At the DFT (PBE) level, In2Ga2N3As (Pm) (+1.5% strain along [100], no Poisson relaxation) shows a mean nearest-neighbour distance of 2.089 Å, a smallest first-neighbour distance of nitrogen of 1.964 Å and a largest N–ligand distance in the first coordination shell of 2.304 Å. At the DFT (PBE) level, SrIn2SbP (P63mc) (+1.5% strain along [0001], no Poisson relaxation) shows a mean nearest-neighbour distance of 2.877 Å, a smallest first-neighbour distance of antimony of 2.853 Å and a largest Sb–ligand distance in the first coordination shell of 2.853 Å. At the DFT (PBEsol) level, W3GeSi5 (Cm) (under biaxial strain of -3% in the (010) plane, other dimensions fixed) shows a mean nearest-neighbour distance of 2.528 Å, a smallest first-neighbour distance of germanium of 2.555 Å and a largest Ge–ligand distance in the first coordination shell of 2.622 Å. According to DFT (PBEsol), Rb3CuO2 (P21/c) (+2.25% shear strain between [100] and [010]) has a mean nearest-neighbour distance of 2.291 Å, a smallest first-neighbour distance of copper of 1.794 Å and a largest Cu–ligand distance in the first coordination shell of 1.798 Å. According to DFT (PBE), 4H-carborundum (+3% strain along [0001], no Poisson relaxation) has a mean nearest-neighbour distance of 1.905 Å, a smallest first-neighbour distance of carbon of 1.904 Å and a largest C–ligand distance in the first coordination shell of 1.951 Å. According to DFT (PBEsol), A7 elemental antimony (under biaxial strain of +2% in the (0001) plane, other dimensions fixed) has a mean nearest-neighbour distance of 2.959 Å, a smallest first-neighbour distance of antimony of 2.959 Å and a largest Sb–ligand distance in the first coordination shell of 3.350 Å. At the DFT (PBE) level, InGa5PAs5 (Cm) (+3% biaxial strain in the (010) plane, other dimensions held) shows a mean nearest-neighbour distance of 2.522 Å, a smallest first-neighbour distance of phosphorus of 2.464 Å and a largest P–ligand distance in the first coordination shell of 2.623 Å. At the r2SCAN meta-GGA level, BaSrZr2O6 (P4/mmm) (under biaxial strain of +3.6% in the (001) plane, other dimensions fixed) shows a mean nearest-neighbour distance of 2.298 Å, a smallest first-neighbour distance of strontium of 2.974 Å and a largest Sr–ligand distance in the first coordination shell of 3.061 Å. According to r2SCAN meta-GGA, Ba3ZrTi2O9 (Cmm2) (under biaxial strain of +1.6% in the (100) plane, other dimensions fixed) has a mean nearest-neighbour distance of 2.130 Å, a smallest first-neighbour distance of zirconium of 2.093 Å and a largest Zr–ligand distance in the first coordination shell of 2.144 Å. According to r2SCAN+rVV10, HfGeSi2O8 (Pmm2) (using the HfGeTi2O8 cell parameters) has a mean nearest-neighbour distance of 1.850 Å and a mean Si-site bond distance (CN = 4) of 1.832 Å. At the DFT (PBE) level, ScZnInO4 (R3m) ([0001]–[1-100] shear strain: +1.5%) shows a mean nearest-neighbour distance of 2.054 Å, a smallest first-neighbour distance of oxygen of 1.985 Å and a largest O–ligand distance in the first coordination shell of 2.263 Å. At the DFT (PBEsol) level, Ti3Hf3Al2C4 (P-3m1) (on the lattice of Ti3Nb3Al2C4) shows a mean nearest-neighbour distance of 2.240 Å and an average distance from the Hf site to its first coordination shell of 2.216 Å. At the DFT (PBE) level, AuCrS2 (P-3m1) (using the AuCrSe2 cell parameters) shows a mean nearest-neighbour distance of 2.646 Å and a mean S-site bond distance (CN = 6) of 2.726 Å. According to DFT (PBE), TiFePt3Ni3 (P-4m2) (using the CoFePt3Ni3 cell parameters) has a mean nearest-neighbour distance of 2.589 Å and a mean Ti-site bond distance (CN = 12) of 2.684 Å. At the DFT (PBEsol) level, HfTlAlP2 (P-4m2) (using the HfTlAlAs2 cell parameters) shows a mean nearest-neighbour distance of 2.661 Å and a mean P-site bond distance (CN = 4) of 2.533 Å. At the r2SCAN+D3(BJ) level, Sn4S7Te (P3m1) (under biaxial strain of +3% in the (0001) plane, other dimensions fixed) shows a mean nearest-neighbour distance of 2.640 Å, a smallest first-neighbour distance of tellurium of 2.904 Å and a largest Te–ligand distance in the first coordination shell of 2.904 Å. At the DFT (PBE) level, ZrHfN (Pmn21) (using the ZrTiN cell parameters) shows a mean nearest-neighbour distance of 2.162 Å and a mean Hf-site bond distance (CN = 3) of 2.167 Å. According to DFT (PBE), TiRhAl2 (I4/mmm) (using the TiCoAl2 cell parameters) has a mean nearest-neighbour distance of 2.629 Å and a mean Rh-site bond distance (CN = 14) of 2.803 Å. According to DFT-LDA, a two-dimensional crystal of SrSnF2I2 has a mean nearest-neighbour distance of 2.726 Å, a separation of the outermost nuclei along the surface normal of 5.914 Å, a cell parameter a of 4.070 Å and a mean Sr-site bond distance (CN = 4) of 2.439 Å. According to DFT (PBEsol), a two-dimensional crystal of SbBiSeTe2 has a mean nearest-neighbour distance of 2.992 Å, a separation of the outermost nuclei along the surface normal of 7.114 Å, a cell parameter a of 4.205 Å and a mean Bi-site bond distance (CN = 6) of 3.039 Å. According to DFT (PBE), Ga7PAs6 (R3m) (under biaxial strain of -3.6% in the (0001) plane, other dimensions fixed) has a mean nearest-neighbour distance of 2.403 Å, a smallest first-neighbour distance of gallium of 2.358 Å and a largest Ga–ligand distance in the first coordination shell of 2.456 Å. According to DFT (PBEsol), In3AlP2Sb2 (R3m) (+1% strain along [11-20], no Poisson relaxation) has a mean nearest-neighbour distance of 2.614 Å, a smallest first-neighbour distance of antimony of 2.674 Å and a largest Sb–ligand distance in the first coordination shell of 2.792 Å. At the DFT (PBEsol) level, Sn3SeTe2 (P-3m1) (+2.4% biaxial strain in the (0001) plane, other dimensions held) shows a mean nearest-neighbour distance of 3.114 Å, a smallest first-neighbour distance of tellurium of 3.182 Å and a largest Te–ligand distance in the first coordination shell of 3.183 Å. At the DFT (PBEsol) level, Co2NiSi6 (P-3m1) (under biaxial strain of -1.5% in the (0001) plane, other dimensions fixed) shows a mean nearest-neighbour distance of 2.266 Å, a smallest first-neighbour distance of silicon of 2.251 Å and a largest Si–ligand distance in the first coordination shell of 2.642 Å. At the DFT (PBEsol) level, YSc2InN4 (R-3m) (-3.6% uniaxial strain along [0001], other dimensions held) shows a mean nearest-neighbour distance of 2.258 Å, a smallest first-neighbour distance of yttrium of 2.345 Å and a largest Y–ligand distance in the first coordination shell of 2.345 Å. At the DFT (PBE) level, Si5GeP8 (Pm) (under biaxial strain of +3% in the (010) plane, other dimensions fixed) shows a mean nearest-neighbour distance of 2.285 Å, a smallest first-neighbour distance of germanium of 2.360 Å and a largest Ge–ligand distance in the first coordination shell of 2.435 Å. According to DFT (PBEsol), rock-salt InN (Fm-3m) (+2.25% shear strain between [110] and [001]) has a mean nearest-neighbour distance of 2.320 Å, a smallest first-neighbour distance of nitrogen of 2.320 Å and a largest N–ligand distance in the first coordination shell of 2.320 Å. According to DFT (PBEsol), marcasite-type OsP2 (Pnnm) (+2% uniaxial strain along [100], other dimensions held) has a mean nearest-neighbour distance of 2.300 Å, a smallest first-neighbour distance of osmium of 2.351 Å and a largest Os–ligand distance in the first coordination shell of 2.395 Å. According to DFT (PBE), Hg3Zn5Se8 (P3m1) (using the Hg3Zn5S8 cell parameters) has a mean nearest-neighbour distance of 2.404 Å and a mean Se-site bond distance (CN = 4) of 2.454 Å. At the DFT (PBE) level, Pd2Pt2GeSi3 (Pm) (using the Pd2Ni2GeSi3 cell parameters) shows a mean nearest-neighbour distance of 2.417 Å and a mean Pt-site bond distance (CN = 10) of 2.617 Å. At the DFT (PBE) level, Sr2NbTiO6 (P4/mmm) ([110]–[001] shear strain: +0.75%) shows a mean nearest-neighbour distance of 2.146 Å, a smallest first-neighbour distance of strontium of 2.738 Å and a largest Sr–ligand distance in the first coordination shell of 2.932 Å. According to r2SCAN meta-GGA, CSi9 (Cm) (-3.6% strain along [001], no Poisson relaxation) has a mean nearest-neighbour distance of 2.150 Å, a smallest first-neighbour distance of silicon of 1.890 Å and a largest Si–ligand distance in the first coordination shell of 2.351 Å.